Simulation summary

We ran a hydrogen-like model (on r2SCAN+rVV10's band mass) on P on Te's site in ZnTe (space group P6422) (remark: a hydrogen-like estimate) and found that its acceptor energy level E_A measured from the top of the valence band is 0.02 eV and its deepest defect energy level (above the VBM or below the CBM, whichever is closer) is 0.02 eV.